Q: What does r2SCAN+rVV10 give for AgTa₂F₁₂ (space group P1̄)?
A: The magnetic moment at the Ag site is 0.62 μ_B.

Q: What does r²SCAN give for PaH2Te (space group Pmmn)?
A: The magnetic moment at the Pa site is 0.70 μ_B and the magnetic moment at the Te site is -0.04 μ_B.

Task: estimate the r²SCAN result for YZrP (space group I4/mmm).
Answer: magnetic moment at the Y site 0.14 μ_B and magnetic moment at the Zr site 0.04 μ_B

Q: What does r²SCAN give for NbVCo₂ (space group P4/mmm)?
A: The magnetic moment at the Nb site is 0.20 μ_B, the magnetic moment at the V site is 0.52 μ_B and the magnetic moment at the Co site is 1.63 μ_B.

Task: estimate the r²SCAN result for Sr4InGa2 (space group R-3m).
Answer: magnetic moment at the In site -0.17 μ_B and magnetic moment at the Ga site 0.33 μ_B

Task: estimate the r²SCAN result for Nb₂Co₂₁B₆ (space group Fm3̄m).
Answer: magnetic moment at the Nb site -0.24 μ_B and magnetic moment at the B site -0.08 μ_B

Task: estimate the r²SCAN result for Rb₂RuTa₃O₁₂ (space group R3̄m).
Answer: magnetic moment at the Ru site 0.51 μ_B

Task: estimate the r²SCAN result for Ta2Nb3O12 (space group Pbcn).
Answer: magnetic moment at the Ta site 0.08 μ_B

Task: estimate the r2SCAN+rVV10 result for LiNpCl₅ (space group C2/c).
Answer: magnetic moment at the Np site 2.85 μ_B

Q: What does r²SCAN give for CuAm₃GeS₇ (space group P6₃)?
A: The magnetic moment at the Cu site is -0.16 μ_B and the magnetic moment at the Am site is 5.93 μ_B.

Q: What does r²SCAN give for NiPd₆Zn (space group P4/mmm)?
A: The magnetic moment at the Ni site is 1.04 μ_B.

Q: What does r²SCAN give for NaTl3Tc2O8 (space group C2/m)?
A: The magnetic moment at the Tc site is 0.40 μ_B.